{"compound": "Ni₂AgS₄", "space_group": "No. 10", "system": "under 9 GPa", "method": "r2SCAN", "longest distance from S to its first shell of neighbours [Å]": 2.636, "change in volume [%]": -9.137}
{"compound": "cubic In₂Ge₂O₇", "system": "+0.75% (111) biaxial strain", "method": "PBEsol", "energy relative to the unstrained cell [meV/atom]": 0.942, "mean in-plane stress, positive in tension [GPa]": 2.130}
{"compound": "V₂GaC MAX phase", "system": "-0.5% [1-100] uniaxial strain", "method": "r2SCAN", "volume [Å³ per atom]": 11.7}
{"compound": "ZrPt₂Se₆", "space_group": "No. 12", "system": "-1.2% (001) biaxial strain", "method": "rev-vdW-DF2", "volume [Å³ per atom]": 22.3}